First-principles data

crystal & case & method & remark & reduction of the lattice thermal conductivity at 300 K [%] & added thermal resistivity at 300 K [m K/kW] \\
\hline
4H-SiC & $\mathrm{Pd_{Si}}$, 4H structure, defect on Si_h with net charge -1 and 3 unpaired electrons, carrier scattering not included, 1e20 defects per cm³, mean over crystal directions & PBEsol (partly with r2SCAN force constants) + T-matrix and Boltzmann transport & the same calculation in r2SCAN missed its lab check on dopants that give free carriers; the defect's scattering is probably a little low; leaves out scattering by the defect's spin or reorientation; from a small supercell, whose images affect the defect strongly & 64 & 4.2 \\